DFT results

formula  space group  system  theory  remark  result
LaPd4Sn2  #140  (101) face, film 8.8 angstroms in thickness  PBEsol  -  density of states N(E) averaged over approximately EF ± 0.2 eV 0.557 states/eV per atom
Ba3Pd2Ge4  -  (110) film, about 8 Å thick (on the ordered crystal's own axes)  BEEF-vdW  -  density of states N(E) averaged over approximately EF ± 0.2 eV 0.684 states/eV per atom
SnSi3C2Ge2  #42  -  PBEsol  -  density of states N(E) averaged over approximately EF ± 0.2 eV 0.259 states/eV per atom
Sc2SbSe  #166  (11-20) face, film 9.9 angstroms in thickness  PBEsol  -  density of states N(E) averaged over approximately EF ± 0.2 eV 0.507 states/eV per atom
LaGa3Al  #107  -  r²SCAN+SOC  -  density of states N(E) averaged over approximately EF ± 0.2 eV 0.330 states/eV per atom
CoNi2Se4  #12  (010) face, film 9.0 angstroms in thickness  OFR2  -  density of states N(E) averaged over approximately EF ± 0.2 eV 0.556 states/eV per atom
RhAl3  P63/mmc  (0001) surface, 3.9 Å film  BLYP  -  density of states N(E) averaged over approximately EF ± 0.2 eV 1.572 states/eV per atom
Ta3C2  #166  (11-20) face, film 7.8 angstroms in thickness  PBEsol  -  density of states N(E) averaged over approximately EF ± 0.2 eV 0.633 states/eV per atom
CrTaC2  #123  (110) face, film 10.8 angstroms in thickness  HSE06  -  density of states N(E) averaged over approximately EF ± 0.2 eV 0.173 states/eV per atom; spin polarization P close to the Fermi level 39.51 %; max. atomic spin moment ms 2.554 Bohr magnetons
Sc2PtSn  #11  (010) face, film 8.8 angstroms in thickness  r²SCAN+SOC  -  density of states N(E) averaged over approximately EF ± 0.2 eV 0.462 states/eV per atom
ScPdIn2  C2/m  -  r2SCAN  -  density of states N(E) averaged over approximately EF ± 0.2 eV 0.583 states/eV per atom
IrRhIn2  #225  (110) face, film 4.5 angstroms in thickness  HSE06  doubtful  density of states N(E) averaged over approximately EF ± 0.2 eV 0.506 states/eV per atom
Ag2In  #62  (100) face, film 11.9 angstroms in thickness  r2SCAN  doubtful  density of states N(E) averaged over approximately EF ± 0.2 eV 0.354 states/eV per atom
PtPd2Cu  Cmcm  (001) surface, 9.6 Å film  r²SCAN+D3(BJ)  doubtful  density of states N(E) averaged over approximately EF ± 0.2 eV 1.347 states/eV per atom
ZrPt2Si2  #129  (100) face, film 7.8 angstroms in thickness  PBEsol  -  density of states N(E) averaged over approximately EF ± 0.2 eV 0.476 states/eV per atom
Au3Bi5Sb  #157  (10-10) face, film 17.6 angstroms in thickness  vdW-DF-cx  -  density of states N(E) averaged over approximately EF ± 0.2 eV 0.494 states/eV per atom
BaPtAl2  R3m  (11-20) surface, 8.7 Å film  optB88-vdW  doubtful  density of states N(E) averaged over approximately EF ± 0.2 eV 0.586 states/eV per atom
Sc3Mn2PdGe3  #38  (010) face, film 11.3 angstroms in thickness  HSE03  not the ground state  density of states N(E) averaged over approximately EF ± 0.2 eV 0.422 states/eV per atom; spin polarization P close to the Fermi level 19.76 %; max. atomic spin moment ms 4.133 Bohr magnetons
Sc5Co4Ga  P4/mmm  (110) surface, 6.6 Å film  PBEsol  -  density of states N(E) averaged over approximately EF ± 0.2 eV 0.885 states/eV per atom; max. atomic spin moment ms 0.000 Bohr magnetons
Ni2MnIn  #225  (110) face, film 6.3 angstroms in thickness  AM05  -  density of states N(E) averaged over approximately EF ± 0.2 eV 0.674 states/eV per atom; spin polarization P close to the Fermi level -22.33 %; max. atomic spin moment ms 3.901 Bohr magnetons
GeSeTe  #25  free-standing 2D crystal, 2-layer slab  HSE06+D3(BJ)  -  density of states N(E) averaged over approximately EF ± 0.2 eV 0.193 states/eV per atom
ScZrIn  -  slab cut parallel to the (100) plane, film thickness ~8 Å  HISS+SOC  -  density of states N(E) averaged over approximately EF ± 0.2 eV 0.675 states/eV per atom
Ni2Sn2Sb  #11  -  r²SCAN+rVV10  -  density of states N(E) averaged over approximately EF ± 0.2 eV 0.399 states/eV per atom
Mn3Co2  #12  (001) face, film 11.6 angstroms in thickness  PBEsol  doubtful  density of states N(E) averaged over approximately EF ± 0.2 eV 1.327 states/eV per atom; spin polarization P close to the Fermi level -3.33 %; max. atomic spin moment ms 2.181 Bohr magnetons